crystal; case; functional; shortest bond from adsorbate H to surface Ru [Å]
atomic H adsorbed on Ru(0001) precovered with 1.3 PhEt per nm²; 1.59 nm² cell, PhEt: ethylbenzene; rev-vdW-DF2; 1.90